Simulation summary

Formula; Space group; System; Method; Remark; Result
HfPd9Zn2; P4/mmm; Ga substituting for Zn, 1 in 4; DFT (PBEsol); -; density of states within about 0.4 eV of the Fermi level 0.747 states/eV per atom
monoclinic Ta2W2MoRu5; P2/m, No. 10; neutral molybdenum-on-ruthenium antisite defect (next to 6 Ru, 4 Ta and 4 W), vs. pure elements, 30 atoms/cell; HSE06 hybrid DFT; doubtful: it includes the strain energy of another functional's geometry; formation energy 0.07 eV
hexagonal Li3As; P63/mmc, No. 194; (0001)-oriented surface, 3.9 Å slab; PET-MAD-S 1.6+D3(BJ) (machine-learned potential); -; surface energy 0.66 J/m2
monoclinic Sc5SnTe5; C2/m, No. 12; (100)-oriented surface, 6.1 Å slab; DFT (PBEsol); -; surface energy 1.15 J/m2